DFT results

- Zn3La (Pmmn, orthorhombic): DFT-r2SCAN states at the Fermi level per eV per atom of its element (La 5d) 1.39, states at the Fermi level per eV per atom of its element (La 4f) 0.12, states at the Fermi level per eV per atom of its element (Zn 3d) 0.010